We ran ωB97M-V//r2SCAN+rVV10 on the reaction [C6H6N]* + Hf(OiPr)4 → OiPr* + [C6H6N]Hf(OiPr)3 (Hf(OiPr)4 = tetraisopropoxohafnium) at a full inhibitor layer of aniline (bound by aniline + OH* → C6H6N* + H2O; 4.2 per nm²) on a-HfO<sub>2</sub> with a surface OH coverage of 6.7 per nm² (supercell area of 1.19 nm²) (remark: not checked against measurements; one patch of a glass that a learned potential made; the separated products may be too high) and found that its energy of the separated products relative to the separated reactants is 0.62 eV.